A surface Ru atom (bonded to 9 Ru, and to 2 C and Ru of the adsorbate; 0.2 Å above the adsorbate-free surface's top heavy atom; one of 2 alike) beside intact adsorbed tricarbonyl(1,3-cyclohexadiene)ruthenium on bare Ru(0001) (coverage 0.99 per nm²) was studied in r2SCAN+rVV10 (remark: at best metastable, as a reacted form is lower), where its smallest bonded Ru–Ru distance equals 2.68 angstrom, its maximum Ru–Ru bond length equals 2.79 angstrom, its shortest surface–adsorbate Ru–C distance equals 2.25 angstrom, its max. Ru-C bond length (substrate-adsorbate) equals 2.35 angstrom and its bond length from surface Ru to adsorbate Ru equals 2.77 angstrom.